DFT results

TiNb2Ru3 (P-3m1), (10-10) face, 7.6 Å film by PBEsol -> E_surf 2.6 J/m²
SnSi3CGe3 (R3m), (11-20) surface, 5.7 Å film by LDA -> calculated VBM–CBM gap 0.0 eV